DFT results

According to r²SCAN, NiRhZnAl (space group F-43m) has an interband imaginary permittivity ε″ at 3 eV of 9.4 and an interband imaginary permittivity ε″ at 5 eV of 6.3.
At the r²SCAN level, Y3Ni3In intermetallic (space group Cmcm) shows an interband imaginary permittivity ε″ at 0.5 eV of 88, an interband imaginary permittivity ε″ at 0.75 eV of 51, an interband imaginary permittivity ε″ at 1 eV of 35, an interband imaginary permittivity ε″ at 1.25 eV of 26, an interband imaginary permittivity ε″ at 1.5 eV of 21 and an interband imaginary permittivity ε″ at 2 eV of 18.
According to r²SCAN, Ag4In2Ga5 (space group Immm) has an interband imaginary permittivity ε″ at 3 eV of 8.4 and an interband imaginary permittivity ε″ at 5 eV of 2.7.
At the r²SCAN level, ScMgNiRu intermetallic (space group F-43m) shows an interband imaginary permittivity ε″ at 0.5 eV of 80, an interband imaginary permittivity ε″ at 0.75 eV of 30, an interband imaginary permittivity ε″ at 1 eV of 30, an interband imaginary permittivity ε″ at 1.25 eV of 27, an interband imaginary permittivity ε″ at 1.5 eV of 19 and an interband imaginary permittivity ε″ at 2 eV of 13.
At the r²SCAN level, Y6Rh2Ge (space group Immm) shows an interband imaginary permittivity ε″ at 3 eV of 13 and an interband imaginary permittivity ε″ at 5 eV of 6.4.
According to r²SCAN, ordered Zr0.5Ti1.5C (space group P-3m1) has an interband imaginary permittivity ε″ at 0.5 eV of 62, an interband imaginary permittivity ε″ at 0.75 eV of 37, an interband imaginary permittivity ε″ at 1 eV of 26, an interband imaginary permittivity ε″ at 1.25 eV of 18, an interband imaginary permittivity ε″ at 1.5 eV of 14 and an interband imaginary permittivity ε″ at 2 eV of 11.
At the r²SCAN level, Zr3Mo4 intermetallic (space group I4/mmm) shows an interband imaginary permittivity ε″ at 3 eV of 20 and an interband imaginary permittivity ε″ at 5 eV of 14.
According to r2SCAN+rVV10, SnBi (space group C2/m) has an interband imaginary permittivity ε″ at 0.5 eV of 123, an interband imaginary permittivity ε″ at 0.75 eV of 84, an interband imaginary permittivity ε″ at 1 eV of 51, an interband imaginary permittivity ε″ at 1.25 eV of 38, an interband imaginary permittivity ε″ at 1.5 eV of 29 and an interband imaginary permittivity ε″ at 2 eV of 15.
According to r²SCAN, YPdBi intermetallic (space group P6_3mc) has an interband imaginary permittivity ε″ at 0.5 eV of 16, an interband imaginary permittivity ε″ at 0.75 eV of 20, an interband imaginary permittivity ε″ at 1 eV of 15, an interband imaginary permittivity ε″ at 1.25 eV of 12, an interband imaginary permittivity ε″ at 1.5 eV of 12 and an interband imaginary permittivity ε″ at 2 eV of 16.
According to r²SCAN, copper tin antimonide (Cu4SnSb) (space group F-43m) has an interband imaginary permittivity ε″ at 0.5 eV of 84, an interband imaginary permittivity ε″ at 0.75 eV of 41, an interband imaginary permittivity ε″ at 1 eV of 24, an interband imaginary permittivity ε″ at 1.25 eV of 19, an interband imaginary permittivity ε″ at 1.5 eV of 22 and an interband imaginary permittivity ε″ at 2 eV of 33.
According to r²SCAN, Pd2In3 (space group P-3m1) has an interband imaginary permittivity ε″ at 3 eV of 14 and an interband imaginary permittivity ε″ at 5 eV of 6.7.
According to r²SCAN, lutetium ruthenium germanide (Lu3Ru2Ge3) (space group Cmcm) has an interband imaginary permittivity ε″ at 3 eV of 14 and an interband imaginary permittivity ε″ at 5 eV of 8.1.
At the r²SCAN level, Y3Pd2Zn7 intermetallic (space group R-3m) shows an interband imaginary permittivity ε″ at 3 eV of 8.5 and an interband imaginary permittivity ε″ at 5 eV of 7.6.
According to r²SCAN, NiIr3 intermetallic (space group P4/mmm) has an interband imaginary permittivity ε″ at 3 eV of 17 and an interband imaginary permittivity ε″ at 5 eV of 5.5.
At the r²SCAN level, AgAu4Sn intermetallic (space group C2/m) shows an interband imaginary permittivity ε″ at 0.5 eV of 77, an interband imaginary permittivity ε″ at 0.75 eV of 68, an interband imaginary permittivity ε″ at 1 eV of 44, an interband imaginary permittivity ε″ at 1.25 eV of 32, an interband imaginary permittivity ε″ at 1.5 eV of 21 and an interband imaginary permittivity ε″ at 2 eV of 12.
According to r²SCAN, Sr2Pd3Cu (space group P63/mmc) has an interband imaginary permittivity ε″ at 0.5 eV of 32, an interband imaginary permittivity ε″ at 0.75 eV of 37, an interband imaginary permittivity ε″ at 1 eV of 25, an interband imaginary permittivity ε″ at 1.25 eV of 25, an interband imaginary permittivity ε″ at 1.5 eV of 24 and an interband imaginary permittivity ε″ at 2 eV of 18.
According to r²SCAN, Sr2Rh3Ga5 intermetallic (space group Ibam) has an interband imaginary permittivity ε″ at 0.5 eV of 72, an interband imaginary permittivity ε″ at 0.75 eV of 48, an interband imaginary permittivity ε″ at 1 eV of 37, an interband imaginary permittivity ε″ at 1.25 eV of 28, an interband imaginary permittivity ε″ at 1.5 eV of 23 and an interband imaginary permittivity ε″ at 2 eV of 14.
According to r²SCAN, La2Ag4ZnGa3 intermetallic (space group P-4m2) has an interband imaginary permittivity ε″ at 3 eV of 7.7 and an interband imaginary permittivity ε″ at 5 eV of 6.5.
According to r²SCAN, ScZnSn intermetallic (space group P6_3/mmc) has an interband imaginary permittivity ε″ at 0.5 eV of 33, an interband imaginary permittivity ε″ at 0.75 eV of 31, an interband imaginary permittivity ε″ at 1 eV of 40, an interband imaginary permittivity ε″ at 1.25 eV of 36, an interband imaginary permittivity ε″ at 1.5 eV of 29 and an interband imaginary permittivity ε″ at 2 eV of 19.
At the r²SCAN level, SrPdAl3 intermetallic (space group Cmcm) shows an interband imaginary permittivity ε″ at 3 eV of 10 and an interband imaginary permittivity ε″ at 5 eV of 5.1.
At the r²SCAN level, YPd6Zn6 intermetallic (space group Immm) shows an interband imaginary permittivity ε″ at 0.5 eV of 99, an interband imaginary permittivity ε″ at 0.75 eV of 48, an interband imaginary permittivity ε″ at 1 eV of 37, an interband imaginary permittivity ε″ at 1.25 eV of 32, an interband imaginary permittivity ε″ at 1.5 eV of 25 and an interband imaginary permittivity ε″ at 2 eV of 14.
According to r²SCAN, HfCo4Zn intermetallic (space group F-43m) has an interband imaginary permittivity ε″ at 3 eV of 16 and an interband imaginary permittivity ε″ at 5 eV of 10.
According to r²SCAN, HfRuAl intermetallic (space group Cmcm) has an interband imaginary permittivity ε″ at 0.5 eV of 56, an interband imaginary permittivity ε″ at 0.75 eV of 28, an interband imaginary permittivity ε″ at 1 eV of 25, an interband imaginary permittivity ε″ at 1.25 eV of 17, an interband imaginary permittivity ε″ at 1.5 eV of 16 and an interband imaginary permittivity ε″ at 2 eV of 15.
At the r²SCAN level, Mg7Ag2Ga (space group P3m1) shows an interband imaginary permittivity ε″ at 3 eV of 7.1 and an interband imaginary permittivity ε″ at 5 eV of 1.7.
At the r²SCAN level, SrMg8Rh4 (space group I4/mmm) shows an interband imaginary permittivity ε″ at 0.5 eV of 62, an interband imaginary permittivity ε″ at 0.75 eV of 38, an interband imaginary permittivity ε″ at 1 eV of 24, an interband imaginary permittivity ε″ at 1.25 eV of 20, an interband imaginary permittivity ε″ at 1.5 eV of 15 and an interband imaginary permittivity ε″ at 2 eV of 13.
At the r²SCAN level, SrZn2Al4 intermetallic (space group Cmmm) shows an interband imaginary permittivity ε″ at 3 eV of 15 and an interband imaginary permittivity ε″ at 5 eV of 2.5.
At the r²SCAN level, Mg6CuIn2 (space group P-62m) shows an interband imaginary permittivity ε″ at 3 eV of 7.6 and an interband imaginary permittivity ε″ at 5 eV of 1.6.
At the r2SCAN+rVV10 level, TaNi2Te2S (space group P2_1/m) shows an interband imaginary permittivity ε″ at 0.5 eV of 30, an interband imaginary permittivity ε″ at 0.75 eV of 16, an interband imaginary permittivity ε″ at 1 eV of 7.7, an interband imaginary permittivity ε″ at 1.25 eV of 7.8, an interband imaginary permittivity ε″ at 1.5 eV of 11 and an interband imaginary permittivity ε″ at 2 eV of 13.
According to r²SCAN, TmCd3 intermetallic (space group Cmcm) has an interband imaginary permittivity ε″ at 0.5 eV of 63, an interband imaginary permittivity ε″ at 0.75 eV of 45, an interband imaginary permittivity ε″ at 1 eV of 33, an interband imaginary permittivity ε″ at 1.25 eV of 30, an interband imaginary permittivity ε″ at 1.5 eV of 24 and an interband imaginary permittivity ε″ at 2 eV of 15.
At the r²SCAN level, Hf6RhBi2 (space group P-62m) shows an interband imaginary permittivity ε″ at 0.5 eV of 36, an interband imaginary permittivity ε″ at 0.75 eV of 34, an interband imaginary permittivity ε″ at 1 eV of 26, an interband imaginary permittivity ε″ at 1.25 eV of 28, an interband imaginary permittivity ε″ at 1.5 eV of 30 and an interband imaginary permittivity ε″ at 2 eV of 21.
According to r²SCAN, Mg4TiRh5 intermetallic (space group P4/mmm) has an interband imaginary permittivity ε″ at 3 eV of 13 and an interband imaginary permittivity ε″ at 5 eV of 7.2.
According to r²SCAN, SrCaZnSn (space group F-43m) has an interband imaginary permittivity ε″ at 0.5 eV of 95, an interband imaginary permittivity ε″ at 0.75 eV of 68, an interband imaginary permittivity ε″ at 1 eV of 39, an interband imaginary permittivity ε″ at 1.25 eV of 48, an interband imaginary permittivity ε″ at 1.5 eV of 19 and an interband imaginary permittivity ε″ at 2 eV of 15.